Formula & Space group & System & Functional & Remark & Result \\
\hline
supported Mg_4 cluster on bare GaAs(110) & - & putative global minimum, unreacted with the surface & PBEsol & the same calculation in r2SCAN+rVV10 missed its lab check; may include a change of the surface itself; a larger cell may hold a lower, longer shape; the flat form isn't level & adatom detachment energy (one atom, final state an isolated adatom) -0.17 eV \\
a single Nb adatom at an A step (with a square microfacet) of Re(0001) & - & - & PBEsol & the same calculation in r2SCAN+rVV10 missed its lab check on metal adatoms & energy change on adsorbing a free atom at the step's foot (negative if bound) -8.284 eV \\
Ta substituted at the Ir position in non-crystalline Ir$_{45}$Ta$_{55}$ & - & mean of the per-site values & RPBE on r2SCAN geometries & not checked against measurements; a learned potential made the glass; only 1 site gave a value; sites were chosen for an easy hop of the host's atom & binding energy to a neighboring Ir vacancy (positive = attractive) -0.23 eV \\
rhombohedral LaAlO3 & R-3c & Bi on Al's site, net spin 0 μB at charge +2 and 1 μB at charge +1 & DD-r2SCAN & one charge is never the lowest (negative U); such values missed their lab check & E(q = +2, R$_{eq}$ of q = +1) − E(q = +2, R$_{eq}$ of q = +2) 1.36 eV; Huang–Rhys factor in charge state +2, starting from the geometry of charge state +1 20; accepting-mode phonon energy ħΩ for charge state +2, along the +2/+1 configuration coordinate 64 meV; E(q = +1, R$_{eq}$ of q = +2) − E(q = +1, R$_{eq}$ of q = +1) 1.50 eV; Huang–Rhys factor in charge state +1, starting from the geometry of charge state +2 23; accepting-mode phonon energy ħΩ for charge state +1, along the +2/+1 configuration coordinate 63 meV \\
SiH(CH$_3$)$_3$(ads) → Si(CH$_3$)$_3$(ads) + H(ads) on Mo(110) at a Si precoverage of 10.7 nm⁻² & - & A = 1.12 nm² & optB88-vdW//rev-vdW-DF2 & the same calculation in rev-vdW-DF2 missed its lab check on clean surfaces' barriers; the clean surface's value is doubtful & change in apparent activation energy relative to the clean surface, both measured from the gas phase -0.04 eV \\
perovskite CaTiO3 with 4 Na for Ca and 4 Nb for Ti in 8 formula units & - & one quasi-random cell, stress-free, space group P1, pseudocubic axes a ≤ b ≤ c, single domain at 0 K and fixed strain & LDA & the same calculation in r2SCAN+rVV10 missed its lab check; the perovskite cell's tilts and polarity may come from its cation order; the cell is polar, so this may be a frozen ferroelectric's response; r2SCAN+rVV10 overestimates undoped CaTiO3's permittivity & minimum eigenvalue of the total (electronic + ionic) dielectric tensor 91.3; middle eigenvalue of ε$_{static}$ 149; maximum principal static relative permittivity 166 \\
third transition state in the aqueous cleavage of the Si-O bond of Si(OH)3-OH by water (helped by H2PO4⁻) & - & 3 further explicit waters, etchant at 1 mol/L, associative path; at this point: Si-O breaks & B3LYP-D4/C-PCM & - & silicon–oxygen separation along the bond to the leaving group 2.308 angstrom; imaginary frequency magnitude 151 cm⁻¹ \\
In-Ga-Zn oxide (amorphous, 1:1:4 metal atomic ratio) & - & Zn atom (bonded to 5 O; to 4 O without the defect; 3.72 Å from the defect) at interstitial H (charge +1; as a hydroxyl; nearest metals Zn at 2.4 Å, Ga at 2.4 Å, Zn at 2.6 Å, In at 2.7 Å and Ga at 2.8 Å) & HSE06 on r2SCAN geometries & such values missed their lab check; a learned potential made the glass; includes a lasting rearrangement of the glass & ⁶⁷Zn quadrupole coupling constant (C_Q) 7.8 MHz \\
gaseous BMe2(iPr) & - & name: isopropyldimethylborane & G0W0@ωB97X-D3(BJ)//ωB97X-D3(BJ) & - & binding energy of the occupied level numbered 7 from the HOMO, degenerate sets counted once 14.5 eV; binding energy of the occupied level numbered 8 from the HOMO, degenerate sets counted once 14.8 eV; binding energy of the occupied level numbered 9 from the HOMO, degenerate sets counted once 15.3 eV; binding energy of the occupied level numbered 10 from the HOMO, degenerate sets counted once 16.0 eV; binding energy of the occupied level numbered 11 from the HOMO, degenerate sets counted once 19.3 eV \\
CCCHC(CF$_2$)O(ads) → CCCHC(CF)O(ads) + F(ads) on Al/Cu-terminated θ-CuAl$_2$(101) & - & - & RPBE//rev-vdW-DF2 & - & transition-state energy relative to the adsorbed reactant 0.80 eV \\
amorphous InGaO_x (In/Ga = 1/5) & - & O atom (bonded to 3 In and 1 Ga; 3.98 Å from the defect) at interstitial H (charge -1; as H on metal; nearest metals Ga at 1.6 Å, In at 2.1 Å, Ga at 3.0 Å, Ga at 3.0 Å and Ga at 3.3 Å) & HSE06 on r2SCAN geometries & such values missed their lab check; a learned potential made the glass; usually not the lowest form at this charge & ¹⁷O NMR quadrupolar coupling parameter C_Q -3.89 MHz \\
rutile MgF$_2$ & - & manganese at the magnesium position (Mn$_{Mg}$) & DD-RSH-CAM & the carriers may be the host's own; a charge may not be stable; this method missed its lab check & highest stable charge state 3 e \\
Sn_3 cluster adsorbed on a freestanding MoS$_2$ monolayer with a top-side S vacancy concentration of 1/16 & - & putative global minimum, unreacted with the surface & PBEsol & the same calculation in r2SCAN+rVV10 missed its lab check; each separated part has a vacancy of its own; the flat form isn't level & cluster binding energy per atom vs. separated adatoms on the surface (positive = bound) -0.43 eV; adatom detachment energy (one atom, final state an isolated adatom) -0.90 eV \\
interstitial V in amorphous TaB$_2$ & - & inserted into the largest voids, then relaxed, average over sites & r2SCAN & a learned potential made the glass & Bader partial charge of vanadium at rest, not at the saddle point 1.02 e; V$_{Bader}$(V) at the energy minimum 8.9 Å³; on-site magnetic moment of vanadium in its relaxed configuration 0 μB; relaxed NN distance around V 2.11 angstrom \\
gaseous MgF2 & - & name: magnesium difluoride & G0W0@ωB97X-D3(BJ)//ωB97X-D3(BJ) & - & binding energy of the occupied level numbered 1 from the HOMO, degenerate sets counted once 13.9 eV \\
wurtzite Al0.67Sc0.33N with Ti on 8.33% of the cation sites and C on 8.33% of the anion sites & - & stress-free, one quasi-random Al28Sc16Ti4C4N44 cell, uniform polarization reversal through the layered hexagonal structure & r2SCAN & not checked against measurements & polarisation switching barrier 73.1 meV per formula unit; energy difference between the reversed and initial states at fixed dopant positions 25.2 meV per formula unit; P$_s$ along c (ΔP/2) 102.5 μC cm⁻² \\
In-Ga-Zn oxide (amorphous, 3:2:1 metal atomic ratio) & - & O atom (bonded to 1 In and 2 Ga; 3.19 Å from the defect) at an O vacancy holding one H (charge -1; as H on metal; the missing O was bonded to 2 In and 2 Ga; nearest metals Ga at 1.6 Å, In at 2.1 Å, Ga at 2.2 Å, In at 2.8 Å and Zn at 3.4 Å) & HSE06 on r2SCAN geometries & such values missed their lab check; a learned potential made the glass; it may ionize in a larger cell; metals trap two of the electrons, and in HSE06 such forms are almost never as stable as charge +1 & ¹⁷O NMR quadrupolar coupling parameter C_Q 4.61 MHz \\
am-Al$_2$O$_3$ with a surface F concentration of 7.2 at./nm² & - & surface Al atom (bonded to 4 O and F, and to O of the adsorbate; 1.8 Å below the adsorbate-free surface's top heavy atom) beside intact adsorbed H2O2, θ = 0.90 nm⁻² & r2SCAN on r2SCAN+rVV10 geometries & one small patch, and a learned potential made the glass; the surface is metastable, as it has a lower form; a bond of the surface opens & ground-state Bader charge of Al 2.53 e; Al Bader charge (core-hole state, incl. hole charge) 2.99 e \\
gaseous MoCl(CO)4 & - & name: tetracarbonylchloromolybdenum & binary-encounter-Bethe (BEB) theory on G0W0 levels//ωB97X-D3(BJ) & not checked against measurements & total cross section for ionization by electron impact at 10 eV 0.501 Å²; total cross section for ionization by electron impact at 12 eV 1.40 Å²; total cross section for ionization by electron impact at 15 eV 3.28 Å²; total cross section for ionization by electron impact at 20 eV 7.19 Å²; total cross section for ionization by electron impact at 30 eV 13.6 Å²; total cross section for ionization by electron impact at 50 eV 19.1 Å² \\
diffusion of the pair of substitutional Ge and a vacancy on Al sites along the Σ3 (112)[1-10] symmetric tilt grain boundary in L12 Al3Sc & - & - & r2SCAN & not checked against measurements & E$_{segr}$ vs the same defect in bulk Al$_3$Sc (<0 = bound) -0.90 eV \\
gaseous Hf(OMe)3(OSiMe3) & - & name: trimethoxo(trimethylsiloxo)hafnium & r2SCAN-D4//ωB97X-D3(BJ) & not checked against measurements; the ion is at best metastable & adiabatic electron affinity (EA_a) -0.51 eV; vertical detachment energy of the anion 1.31 eV \\
a shorted capacitor of polar (Pca21) HfO2 (001) between W(110) electrodes & - & 8 cation planes thick, bcc W strained to fit the film, abrupt single-domain model, polarization counted from cubic fluorite, with 1/2 N added for each outermost cation at its top interface, polarized away from the top interface, at the interface that the polarization points away from & r2SCAN+rVV10 & not checked against measurements & maximum height of the film's O atoms above its outermost cation plane 1.60 angstrom \\
Al in place of Hf at the 180° domain wall on (010) in polar orthorhombic (Pca21) Hf0.5Zr0.5O2 & - & with the tetragonal pattern kept and the polar layers in register, cations ordered in planes that alternate along c, at -1% biaxial strain across the polar axis, charge -1, defect at (0, 0, 0) of the non-polar parent's cell, one defect per 53 Å² of wall & r2SCAN on r2SCAN+rVV10 geometries & not checked against measurements; uncorrected for its images' field, which can attract the wall & abs(E$_{domain}$ 1 − E$_{domain}$ 2) of the defect 0.000 eV \\
gas-phase dissociative ionization e⁻ + GeMe3(SMe) → GeMe3⁺ + SMe + 2 e⁻ & - & - & CCSD(T)//ωB97X-D3(BJ) & not checked against measurements & reaction threshold energy from thermochemistry at 0 K 9.76 eV \\